rev-vdW-DF2 gives the reaction Mo(Cp)* → Mo(cyclo[CCHCHCHCH])* + H* on Mo(110) (remark: this method missed its lab check; the barrier may be too low, as DFT didn't follow the whole path) an activation energy from the adsorbed reactant of 0.75 eV.
r2SCAN + T-matrix and Boltzmann transport predicts that Ga_Ge in Ge (charge state -1, free-carrier scattering neglected, defect concentration 1 × 10²⁰ cm⁻³, T = 300 K, RTA) (remark: this method missed its lab check on dopants that give free carriers) has a cut-off frequency below which phonon modes account for 50% of the lattice heat conduction of 1.5 THz and a MFP at the 50% point of the phonon thermal conductivity accumulation function of 340 nm.
DFT-r2SCAN predicts that polar orthorhombic (space group No. 29) HfO2 co-substituted with Gd (3.12% of cation sites) and Sc (3.12% of cation sites) plus compensating O-site vacancies (1.56% of O sites) (cell and ions relaxed to zero stress, single Hf30GdScO63 SQS cell) (remark: not checked against measurements; 4f levels left out) has a computed E_gap (counting any defect levels) of 3.99 eV.
r2SCAN+rVV10//rev-vdW-DF2 predicts that the decomposition of adsorbed Si(CH3)2(OC(CH3)(CHC(CH3)(O))) to adsorbed acetylacetonate and adsorbed Si(CH3)2 on Ir(111) (acac: acetylacetonate) (remark: the same calculation in rev-vdW-DF2 missed its lab check) has an activation energy from the adsorbed reactant of 0.76 eV.
PBEsol ΔSCF on r2SCAN+rVV10 geometries gives a surface O atom (bonded to H and Si, and to Al of the adsorbate; donating an H bond to O; 0.1 Å below the adsorbate-free surface's top heavy atom) beside the adsorbed product of the step O-H* + AlCl3 → O-AlCl2* + HCl on α-cristobalite SiO2(101) with 4.9 single silanols per nm² (coverage 0.61 per nm²) (remark: its lab check passed, but had no case like this; the product may have lower forms) a BE(O 1s) relative to E_vac of the surface prior to adsorption (single-line experimental calibration) of 540.08 eV and a XPS chemical shift of O 1s from the substrate component of 2.14 eV.
DD-RSH-CAM gives Mo_i in c-In2O3 (remark: a lower state may be missing; this method missed its lab check on levels) a zero-phonon line (ZPL) for electron capture at q = +5 of 1.99 eV, a Franck–Condon relaxation energy on electron trapping by the +5 charge state of 1.03 eV, a ⟨ħω⟩ (e⁻ capture, initial q = +5) of 74 meV, a lower limit of the Huang-Rhys parameter for electron capture at q = +5 of 13.9, a classical CC-diagram barrier to nonradiative electron trapping by a defect of charge +5 of 0.23 eV and a photoluminescence peak energy for radiative recombination of a conduction-band electron with the defect in charge state +5 of 0.96 eV.
harmonic transition-state theory on r2SCAN+rVV10//rev-vdW-DF2 predicts that the reaction Mo((CH3)3CNH)((CH3)3CN)(NH2)* → Mo((CH3)3CNH)((CH3)3CN)(NH)* + H* on Mo/N-terminated β-Mo2N(001) (remark: the same calculation in rev-vdW-DF2 missed its lab check on barriers; the program warned about an electronic state) has a base-10 logarithm of the forward reaction rate constant in s⁻¹ at 200 °C of 2.4, a base-10 logarithm of the forward reaction rate constant in s⁻¹ at 300 °C of 4.5 and a base-10 logarithm of the forward reaction rate constant in s⁻¹ at 400 °C of 5.9.
r2SCAN molecular dynamics predicts that one impact of a neutral 15 eV Ar atom on clean Si(100) surface with the p(2×2) buckled-dimer reconstruction (incident along the normal, aimed at a point 0.1 Å from the middle of the widest gap between the top atoms, on a line that passes 2.00 Å from Si 1.4 Å below the top and 0.10 Å from Si 2.7 Å below the top, slab at 0 K, depths below the host's highest atom, negative above it) (remark: one trajectory, not a mean) has an E_kin,proj(t = 1.3 fs) of 15.03 eV, an E_kin,proj(t = 8.9 fs) of 14.98 eV, an E_kin,proj(t = 16.6 fs) of 14.70 eV, an E_kin,proj(t = 24.4 fs) of 13.59 eV, an E_kin,proj(t = 32.8 fs) of 10.21 eV and an E_kin,proj(t = 46.5 fs) of 2.66 eV.
PBE0-D3(BJ)/SMD//B3LYP-D4 with no outer waters predicts that the aqueous conversion of [Hf(C2H5O2)(OH)3(H2O)] (distorted octahedral, singlet, ligand bound by 1 alcohol O and 1 alcohol OH, protonated at coordinated alcohol O) to [Hf(C2H6O2)(OH)4(H2O)] (octahedral, singlet, ligand bound by 1 alcohol OH, protonated at alcohol O and coordinated alcohol O) (balanced by liquid water; ligand, in any protonation state: ethylene glycol) (remark: not checked against measurements) has a standard Gibbs free energy change at 25 °C of 13.0 kJ/mol.
r2SCAN+rVV10 predicts that adsorbed HfCl4 on a hydroxylated monoclinic ZrO2(-111) slab with 2.3 terminal OH, 2.3 bridging OH and 2.3 H2O per square nanometre (molecular adsorption, coverage 0.75 nm⁻²) (remark: a bond of the surface opens) has an adsorbate net charge from Bader analysis of -0.16 e and a vacuum energy level shift on adsorption of 0.96 eV.
DFT-PBEsol predicts that F_O in the TaC(001)–m-HfO2(001)–TaC(001) capacitor stack (interface 1, 2.1 Å from the electrode's outermost plane, site bonded to 2 Hf and 1 Ta, 7.5×10¹³ /cm²) (remark: one site in one model; only metastable here; not checked against measurements) has a defect formation energy at the electrode Fermi level, referenced to F2 and O2 molecules of 0.51 eV.
RPBE on rescaled rev-vdW-DF2 geometries gives B in place of one Si atom in the top plane of the Si-terminated MnP-type RhSi(011) surface (unit cell with b < a < c) (remark: the same calculation in rev-vdW-DF2 missed its lab check on pure metals) an energy change on replacing one silicon atom with boron drawn from gaseous BH3 less 3/2 H2, the removed atom going to solid silicon of 0.43 eV and a seg. energy (ref. like site at depth 4.2 Å, negative favors this site) of -0.63 eV.
r2SCAN+rVV10 gives Ga/Ta co-doped orthorhombic Pbcn Hf0.5Zr0.5O2 with 6.25% Ga and 6.25% Ta on the cation sites (cell and ions relaxed to zero stress, single Hf14Zr14Ga2Ta2O64 SQS cell) (remark: not checked against measurements) an energy difference from the polar Pca2_1 phase, E − E(Pca2_1) of 52.7 meV per formula unit.
r2SCAN on r2SCAN+rVV10 geometries predicts that the reaction Si-N + H2 → Si-H + H-N of one molecule with one Si-N bond in amorphous SiBCN with 8 at.% H (Si28B24N54C8H10 model) (one Si–N bond (1.97 Å, chosen for a low saddle-point energy), Si under attack 4-fold coordinated by N, leaving N shared by 1 B and 3 Si at 82°, 106° and 126° to the bond) (remark: not checked against measurements; the glass is a bond-switching model; this glass's gap and easiest reactions may be those of defects) has an encounter complex energy relative to the infinitely separated molecule and glass of -0.01 eV.
DFT (LDA) predicts that ZrO2:(Mg,W) in the polar Pca2₁ phase, on 3.12% and 3.12% of cation sites respectively (0 GPa, Zr30MgWO64 quasirandom supercell, single configuration, single domain, 1-axis on the long axis, 3-axis on the polarization vector as defined from cubic fluorite) (remark: not checked against measurements) has a stiffness tensor element c44 of 83 GPa, a stiffness tensor element c55 of 89 GPa and a stiffness tensor element c66 of 124 GPa.
scalar-relativistic PBE0 predicts that an isolated pair of neutral Ga and Ta atoms (lowest electronic state found, relative to the separate atoms) (remark: not checked against measurements) has an energy relative to the separated atoms at R = 0.8 Å of 448.0 eV and an energy relative to the separated atoms at R = 0.9 Å of 270.3 eV.